Computed values

At the r2SCAN level, TaNbIr2 in P4/mmm shows an interband ε2 (0.5 eV) of 40, an interband ε2 (0.75 eV) of 23, an interband ε2 (1 eV) of 12, an interband ε2 (1.25 eV) of 6.2, an interband ε2 (1.5 eV) of 5.7 and an interband ε2 (2 eV) of 18.

According to r2SCAN, Ga2AuNb3 in #65 has an interband ε2 (3 eV) of 18 and an interband ε2 (5 eV) of 12.

According to r2SCAN, Sc6Si5 in #72 has an interband ε2 (0.5 eV) of 35, an interband ε2 (0.75 eV) of 35, an interband ε2 (1 eV) of 31, an interband ε2 (1.25 eV) of 26, an interband ε2 (1.5 eV) of 21 and an interband ε2 (2 eV) of 20.

According to r2SCAN, Ga2Ru3La5 in #199 has an interband ε2 (0.5 eV) of 50, an interband ε2 (0.75 eV) of 41, an interband ε2 (1 eV) of 29, an interband ε2 (1.25 eV) of 30, an interband ε2 (1.5 eV) of 31 and an interband ε2 (2 eV) of 26.